Simulation summary

Calculations on Sr2MnMoO6 in P21/c with r²SCAN+U yield a density of 5.46 g/cm³ and an energy above competing phases of -14 meV/atom. When Sr2MnMoO6 ((NH4)3FeF6 type, Fm-3m) is measured, the density is 5.516 g/cm³ (X-ray density).
Calculations on orthorhombic BaCu₃O₄ in Cmmm with r²SCAN+rVV10 yield a density of 5.55 g/cm³, an energy above competing phases of 25 meV/atom and a cohesive energy of 4.58 eV/atom.
Calculations on aragonite-type lanthanum borate with r²SCAN yield a density of 5.30 g/cm³, an energy above competing phases of -69 meV/atom and a cohesive energy of 7.07 eV/atom. Experiment gives LaBO3 (high-temperature monoclinic, P21/m) a density of 5.06 g/cm³ (directly measured density).
With r²SCAN, we obtain for orthorhombic TaMoB in Cmcm a density of 12.47 g/cm³, an energy above competing phases of 42 meV/atom, a cohesive energy of 7.19 eV/atom and a states at Fermi level of 0.34 per eV per atom.
Calculations on LiNiBO3 in C2/c with r²SCAN+U yield a density of 3.69 g/cm³ and an energy above competing phases of 57 meV/atom.
With r²SCAN, we obtain for tetragonal Ti₄N₅ in I4/m a density of 4.74 g/cm³, an energy above competing phases of 43 meV/atom, a cohesive energy of 6.46 eV/atom and a states at Fermi level of 0.22 per eV per atom.
With r²SCAN, we obtain for tetragonal Tb₂Pd₅Ge₂ in P4/mmm a density of 10.38 g/cm³, an energy above competing phases of 6 meV/atom and a states at Fermi level of 0.31 per eV per atom.
Calculations on trigonal barium antimonate in P-31m with r²SCAN+rVV10 yield a density of 5.63 g/cm³, an energy above competing phases of -132 meV/atom and a cohesive energy of 4.90 eV/atom.
With r²SCAN, we obtain for orthorhombic Ti₃NiN in Cmcm a density of 5.67 g/cm³, an energy above competing phases of 4 meV/atom, a cohesive energy of 5.76 eV/atom and a states at Fermi level of 0.57 per eV per atom.
Calculations on monoclinic Cu₂ZnGeTe₃S in Cm with r²SCAN yield a density of 5.69 g/cm³ and a cohesive energy of 3.15 eV/atom.
Calculations on cubic Ti₄C₃N in I-43m (NSP calculation) with r²SCAN yield a density of 5.03 g/cm³, a cohesive energy of 7.05 eV/atom and a states at Fermi level of 0.206 per eV per atom.
With GGA-PBEsol, we obtain for tetragonal Sc₅GeTe₄ in I4/m a density of 5.67 g/cm³, an energy above competing phases of 22 meV/atom and a states at Fermi level of 0.61 per eV per atom.
Calculations on rhombohedral ordered Zr₀.₈Ti₀.₂C in R-3m with r²SCAN yield a density of 6.28 g/cm³, an energy above competing phases of 39 meV/atom, a cohesive energy of 7.51 eV/atom and a states at Fermi level of 0.13 per eV per atom.
Calculations on tetragonal Ga₂GeTe in I-42d with r²SCAN+rVV10 yield a density of 5.38 g/cm³, an energy above competing phases of -15 meV/atom and a cohesive energy of 3.37 eV/atom.
Calculations on monoclinic CuGa₅Te₈ in C2 with r²SCAN+rVV10 yield a density of 5.72 g/cm³, an energy above competing phases of -5 meV/atom and a cohesive energy of 3.18 eV/atom.
Calculations on rock-salt CaTe in Fm-3m with r²SCAN+rVV10 yield a density of 4.35 g/cm³, an energy above competing phases of -998 meV/atom and a cohesive energy of 4.29 eV/atom. Experiment gives it a density of 4.33 g/cm³ (B1) and a cohesive energy of 662 kJ/mol (heats of formation).